Calculated properties

Sn5Ge4Si (R3m) by MACE-MPA-0 (machine-learned potential) → softest optical mode frequency at q = 0 (negative if unstable) 25.05 cm⁻¹